ωB97M-V/SMD//B3LYP-D4 with no outer waters predicts that aqueous [YBr(H2O)7]²⁺ (square antiprismatic, singlet) has an IAO partial charge of Y of 1.38 e, a Br ligand charge (IAO) of -0.61 e, an IAO charge per coordinated H2O (avg.) of 0.18 e and an intrinsic atomic orbital (IAO) charge of the most positive hydrogen of 0.437 e. ωB97M-V/SMD//B3LYP-D4 with no outer waters predicts that the aqueous [Y(C5H7O2)(OH)(H2O)5]⁺ ion (square antiprismatic, singlet, ligand bound by 2 carbonyl O; ligand, in any protonation state: acetylacetonate) has an IAO partial charge of Y of 1.36 e, an intrinsic atomic orbital charge on the acetylacetonate ligand of -0.51 e, an IAO charge per coordinated H2O (avg.) of 0.15 e, a net IAO charge on coordinated hydroxide of -0.61 e and an intrinsic atomic orbital (IAO) charge of the most positive hydrogen of 0.429 e. ωB97M-V/SMD//B3LYP-D4 with no outer waters predicts that the aqueous species Y(C2H4O7P2)(H2O)4⁻ (capped trigonal prismatic, singlet, ligand bound by 3 phosphoryl O, protonated at alcohol O; ligand, in any protonation state: 1-hydroxyethane-1,1-diphosphonate) has an IAO partial charge of Y of 1.43 e, a summed intrinsic-atomic-orbital charge over the 1-hydroxyethane-1,1-diphosphonate ligand of -3.04 e, an IAO charge per coordinated H2O (avg.) of 0.15 e and an intrinsic atomic orbital (IAO) charge of the most positive hydrogen of 0.437 e.